Simulation summary

compound; method; result
ZnF2(110)/BaS(100); r²SCAN+rVV10 with HSE06 band edges; "valence-band offset (ZnF2 minus BaS) -4.79 eV; conduction-band offset (ZnF2 minus BaS) -1.70 eV"
MgI2(0001)/SrF2(111); r²SCAN+rVV10 with HSE06 band edges; "valence-band offset (MgI2 minus SrF2) 2.67 eV; conduction-band offset (MgI2 minus SrF2) -2.26 eV"
tetragonal ZrO2(100)/Bi2GeO5(100); r²SCAN+rVV10 with HSE06 band edges; "valence-band offset (ZrO2 minus Bi2GeO5) -0.461 eV; conduction-band offset (ZrO2 minus Bi2GeO5) 1.70 eV"
Fm-3m SrCl2(111) on P42/mbc SeO2(100); r²SCAN+rVV10 with HSE06 band edges; "valence-band offset (SrCl2 minus SeO2) 1.14 eV; conduction-band offset (SrCl2 minus SeO2) 2.77 eV"